{"formula": "Li₃Sc₃ZrS₈", "sg": "R3̄m", "xc": "r²SCAN shifted to the HSE06 gap", "calculated energy difference ΔE (absorption onset minus band gap) [eV]": 0.30, "direct absorption edge (α = 10 μm⁻¹) [eV]": 3.24, "α_dir(589 nm) [per μm]": 0.00, "ideal solar conversion efficiency of a 0.5 micron thick PV cell without phonon-assisted absorption [%]": 11.6}
{"formula": "Rb₂CaPu₃O₁₂", "sg": "P1̄", "xc": "r²SCAN+U", "electric field gradient V_zz at Rb [×10²¹ V/m²]": -3.30, "rubidium electric field gradient (EFG) asymmetry parameter": 0.70, "abs(C_Q) for Rb [MHz]": 10.7, "highest Rb NQR frequency [MHz]": 5.75, "electric field gradient V_zz at Ca [×10²¹ V/m²]": 3.64, "calcium electric field gradient (EFG) asymmetry parameter": 0.65}
{"formula": "huntite-type GdFe₃(BO₃)₄", "xc": "r²SCAN+U", "net magnetization [μB per atom]": 0.00}
{"formula": "Sc₅NiCu₄", "sg": "P4/mmm", "xc": "r²SCAN", "modulus of elasticity in shear [GPa]": 44.5, "modulus of elasticity in tension [GPa]": 116, "negative ratio of transverse to axial strain": 0.31, "D_calc [g/cm³]": 5.35, "bulk modulus (K) [GPa]": 99.6, "universal elastic anisotropy (A_U)": 0.05}
{"formula": "Y₂Ir₉B₆", "sg": "P6/mmm", "xc": "r²SCAN", "N(E_F) with SOC [per eV per atom]": 0.18, "atomization energy per atom with SOC [eV/atom]": 6.68}
{"formula": "Ag₅ScF₈", "sg": "C2", "xc": "r²SCAN shifted to the HSE06 gap", "refractive index along the b axis at 589 nm": 1.73, "n(589 nm, E ⊥ ab)": 1.74, "n_a(589 nm)": 1.80}
{"formula": "Hf₂TiAlN", "sg": "P4/mmm", "xc": "r²SCAN", "resistivity–mean free path product along the worst axis [×10⁻¹⁶ Ω m²]": 39.8}
{"formula": "KAcNb₆Cl₁₈", "sg": "R3", "xc": "r²SCAN+rVV10", "electric field gradient V_zz at K [×10²¹ V/m²]": 0.62, "potassium electric field gradient (EFG) asymmetry parameter": 0.00, "abs(C_Q) for K [MHz]": 0.899, "highest K NQR frequency [MHz]": 0.450, "electric field gradient V_zz at Ac [×10²¹ V/m²]": -0.053, "actinium electric field gradient (EFG) asymmetry parameter": 0.00}
{"formula": "LaY₂Mg₃Ir₃", "sg": "Amm2", "xc": "r²SCAN", "nearest-neighbour Mg–Ir distance [angstrom]": 2.66, "nearest-neighbour Y–Ir distance [angstrom]": 2.96, "nearest-neighbour La–Ir distance [angstrom]": 3.03}
{"formula": "KTlSeO₄", "sg": "Cmcm", "xc": "r²SCAN shifted to the HSE06 gap", "RI (long-wavelength limit)": 1.78, "clamped-ion dielectric permittivity ε(∞)": 3.17, "real part of the complex refractive index at 589 nm": 1.82, "long-wavelength birefringence": 0.040, "refractive-index anisotropy at 589 nm": 0.044, "reciprocal dispersive power": 31}
{"formula": "TmAlS₃", "sg": "Ama2", "xc": "r²SCAN+rVV10", "hole density-of-states effective mass [m₀]": 3.5, "valence band effective density of states N_v at 300 K [cm^-3]": 1.7e+20, "energy spacing of the two uppermost valence bands [eV]": 0.03}
{"formula": "Sc₃AsP₂", "sg": "P3̄m1", "xc": "r²SCAN", "imaginary part of the interband dielectric function at 3 eV": 12, "imaginary part of the interband dielectric function at 5 eV": 10}